Formula & System & Method & Remark & net areal density of Ru atoms added per cycle at 200 °C [atoms/nm²] \\
\hline
thermal ALD of ruthenium films on Ru(10$\bar{1}$1) from the trimethylenemethane complex Ru(tmm)(CO)$_{3}$ with H$_{2}$ as the second reactant & doses: 10 Pa for 2 s then 100 Pa for 10 s, with 5 s purges, tmm: trimethylenemethane & a mean-field microkinetic model on optB88-vdW//rev-vdW-DF2 (worse than guessing on published processes) & this model missed its lab check; the model has no sink for the precursor's carbon, so any that stays limits growth; no growth of Ru; that may be false, as this functional puts deposition too far uphill & 0.0075 \\